First-principles data

Within OFR2, neutral antisite Ca on the Ga sublattice in trigonal BaCaPt₂Ga₂ (P3̄m1, No. 164) (24-atom cell) is found to have an electronic DOS in a window of about ±0.4 eV centered on the Fermi energy of 0.586 states/eV per atom. Ni substituting for Co (next to 12 Co) in Ru2RhCo5 (P3m1) (20% Ni) was studied in DFT (PBEsol) (remark: doubtful), where its electronic DOS in a window of about ±0.4 eV centered on the Fermi energy equals 1.148 states/eV per atom, its spin polarization ratio near the Fermi energy equals -19.00 %, its total magnetic moment per cell equals 4.967 μB and its maximum atom-resolved spin moment equals 1.831 μB. The neutral In vacancy in hexagonal Ti₃InN₂ (P6₃/mmc, No. 194) (48-atom cell) was studied in r2SCAN+D3(BJ), where its electronic DOS in a window of about ±0.4 eV centered on the Fermi energy equals 0.545 states/eV per atom. rhombohedral Ca₃Mg₈La (R3m, No. 160) was studied in rVV10, where its electronic DOS in a window of about ±0.4 eV centered on the Fermi energy equals 0.751 states/eV per atom. Within rMS-RPBEl, Bi substituting for Sn (site 5 of 5) in Sn5Ge3Si4 (Pm) (1 in 10) is found to have an electronic DOS in a window of about ±0.4 eV centered on the Fermi energy of 0.186 states/eV per atom. Within DFT (PBEsol), the neutral Hf vacancy (site 3 of 3) in monoclinic ScHf₅N₆ (C2/m, No. 12) (36-atom cell) is found to have an electronic DOS in a window of about ±0.4 eV centered on the Fermi energy of 0.217 states/eV per atom. The neutral Rh vacancy (next to 3 Cu and 9 Rh) in hexagonal Rh₃Cu (P6̄m2, No. 187) (36-atom cell) was studied in HSE06 hybrid DFT (remark: doubtful: the average over energy may be far from the value at the Fermi level itself, and can even change the other way), where its electronic DOS in a window of about ±0.4 eV centered on the Fermi energy equals 1.045 states/eV per atom. triclinic Ni₄Bi₂Sb₂As₃P (P1, No. 1) was studied in MS-PBEl, where its electronic DOS in a window of about ±0.4 eV centered on the Fermi energy equals 0.392 states/eV per atom. Within DFT (PBEsol), triclinic In₂Al₃GaN₂As₄ (P1, No. 1) is found to have an electronic DOS in a window of about ±0.4 eV centered on the Fermi energy of 0.095 states/eV per atom and an InAl₂NAs₂–InGa₂NAs₂ mixing energy (Cm endmembers as reference) of 6.272 meV/atom. Substitutional Ge on the Si site in trigonal Hf₃IrAl₃Si₂ (P31m, No. 157) (1 in 6) was studied in HSE12s, where its electronic DOS in a window of about ±0.4 eV centered on the Fermi energy equals 0.470 states/eV per atom. tetragonal HfPdCu (P4/nmm, No. 129) was studied in DFT (PBEsol), where its electronic DOS in a window of about ±0.4 eV centered on the Fermi energy equals 0.343 states/eV per atom. Within DFT (PBEsol), trigonal Ca₂Pd₆Sb₃ (P31m, No. 157) is found to have an electronic DOS in a window of about ±0.4 eV centered on the Fermi energy of 0.409 states/eV per atom. Neutral antisite Cu on the Pd sublattice (next to 11 Cu and 1 Pd) in orthorhombic Pd₃Cu₁₃ (Amm2, No. 38) (32-atom cell) was studied in r2SCAN+rVV10, where its electronic DOS in a window of about ±0.4 eV centered on the Fermi energy equals 0.286 states/eV per atom. Within HSE06 hybrid DFT, neutral antisite Cu on the Y sublattice (14-fold site) in trigonal Y₆CuBi₂ (P31m, No. 157) (27-atom cell) is found to have an electronic DOS in a window of about ±0.4 eV centered on the Fermi energy of 0.602 states/eV per atom, a spin polarization ratio near the Fermi energy of -1.98 %, a total magnetic moment per cell of 13.41 μB and a maximum atom-resolved spin moment of 0.527 μB. Within r2SCAN meta-GGA, BaCuNiP4 (I-4m2) is found to have an electronic DOS in a window of about ±0.4 eV centered on the Fermi energy of 0.233 states/eV per atom and a BaNi₂P₄–BaCu₂P₄ mixing energy (I4/mmm endmembers as reference) of -17.11 meV/atom. Within DFT-LDA, V substituting for Mo in Ta3MoAsP3 (Amm2) (25% V) is found to have an electronic DOS in a window of about ±0.4 eV centered on the Fermi energy of 0.315 states/eV per atom.